Calculated properties

Compound	Space group	Case	Functional	Remark	Result
VTaO₄	I4₁md	Va_Ta× defect, 36-site supercell	r²SCAN+D3(BJ)-ATM	-	calculated widest band gap in the vicinity of the Fermi level 0.932 eV; calculated E_LUMO − E_HOMO 0.333 eV
Mg₃Zn₈Sn	P3m1	Hᵢ× defect, 36-atom host supercell, chemical potentials taken from the elemental phases	vdW-DF2	doubtful: it includes the strain energy of another functional's geometry	E_f 0.94 eV
Y₂Nb₂C₃	C2/m	-	PBEsol	-	θD from the mean sound velocity 553.6 K
Co₄NiPd₃	P6̄m2	-	PBEsol+DMFT	-	calculated bandgap energy 0.00 eV
Ga₈Se₃S₅	P1	Va_Ga× defect (site 3 of 8), 32-site supercell	LDA	-	calculated widest band gap in the vicinity of the Fermi level 0.952 eV; calculated E_LUMO − E_HOMO 0.000 eV
Cu₈GaAl₂	P1̄	-	PET-MAD-S 1.6 (machine-learned potential)	-	G_VRH 43.58 GPa; VRH-averaged elastic modulus E 117.4 GPa; ν (Hill average) 0.346; longitudinal wave velocity of the polycrystalline aggregate 4.874 km/s; polycrystalline transverse sound velocity 2.363 km/s; θD from the mean sound velocity 343.2 K
TaIr₂RuSi₂	I4mm	-	rev-vdW-DF2	-	calculated bandgap energy 0.00 eV
RbMg4P2As	P4/mmm	neutral Mg vacancy, 32-atom cell, from the pure elements	PET-OMat-S (machine-learned potential)	-	E_f 2.70 eV
Nb₂Co₂In	P4/mbm	-	vdW-DF	-	electronic DOS in a window of about ±0.2 eV centered on the Fermi energy 0.739 states/eV per atom
Mn2FeGe	F-43m	(110) surface, 8.0 Å film	PBEsol	doubtful	mean distance to the closest neighbouring atom 2.382 Å; height difference between the highest and lowest nuclei in the film 6.310 Å; smallest interatomic separation 2.338 Å
Sc₅SbSe₅	C2/m	(100) surface plane, 17.3-Å-thick slab	TM	-	electronic DOS in a window of about ±0.2 eV centered on the Fermi energy 0.452 states/eV per atom
Cs₂SrZn₂Se₄	C2/m	-	PET-OMAD-S (machine-learned potential)	-	atomic volume 30.1 Å³/atom